Computed values

When CuAl2PN4 in I-4 is calculated with HSEsol, the net spin moment is 0.00 μB per atom.